Computed values

*Ir(CH2CHCH2)3 → *Ir(CH2CHCH2)2(CH2CHCH) + *H on Ir(211) predosed with oxygen to 7.7 atoms nm⁻², simulation cell of 1.82 nm² in the surface plane by rev-vdW-DF2 (remark: this method missed its lab check on clean surfaces' barriers) -> activation energy from the adsorbed reactant 0.66 eV, saddle-point energy with respect to the gaseous reactant -1.49 eV
H2(ads) → 2 H(ads) on the Ru(10-15) surface with a preadsorbed Me-amd coverage of 2.4 nm⁻², 1.69 nm² cell, Me-amd: N,N'-dimethylacetamidinate by optB88-vdW//rev-vdW-DF2 (remark: the same calculation in rev-vdW-DF2 missed its lab check on clean surfaces' barriers; an adsorbed state may be short-lived; it may split as it lands) -> activation energy from the adsorbed reactant 0.42 eV